DFT results

HSE06 ΔSCF on r2SCAN+rVV10 geometries gives a surface N atom (bonded to 2 H and Si, and to Zr of the adsorbate; donating an H bond to N; level with the adsorbate-free surface's top heavy atom; one of 3 alike) beside the adsorbed product of the step N-H* + ZrCl4 → N-ZrCl3* + HCl on Si3N4(0001) (β phase, NH2: 6.0 nm⁻², NH: 6.0 nm⁻²) (0.67 nm⁻² coverage) (remark: its lab check passed, but had no case like this; the product may have lower forms) a N 1s core-electron binding energy (CEBE) from the adsorbate-free substrate's vacuum level on a scale anchored to one measured line of 402.22 eV and a N 1s binding energy shift relative to the substrate peak of 1.78 eV.